First-principles data

According to r2SCAN+rVV10, the reaction C8H11O2Si* + H* → C6H6 + C2H6O2Si* at a full inhibitor layer of trimethoxy(phenyl)silane (bound by SiPh(OMe)3 + H* → SiC8H11O2* + CH4O; 2.1 per nm²) on OH-terminated amorphous SiO2 (4.1 OH nm⁻²) (in-plane cell area 1.45 nm²) (remark: this method missed its lab check on layers' densities and losses; one patch of a glass that a learned potential made; the slab has a lower form) has an activation energy of 1.72 eV, a reaction energy with products adsorbed of -0.96 eV, a reaction energy with products at infinite separation of -0.49 eV and a desorption energy E_des of the gas-phase product of 0.47 eV.